DFT results

## Cs3ClI2 (P-3m1)
PBEsol results
Debye temperature from elastic constants: 104.3 K

## MoVN2 (P-6, #174)
r2SCAN results
V/N: 9 Å³/atom